Calculated properties

Task: estimate the DFT-PBEsol result for IrMo [P4/mmm, no. 123] (remark: without LO-TO splitting).
Answer: highest optical phonon frequency at Γ 169 cm^-1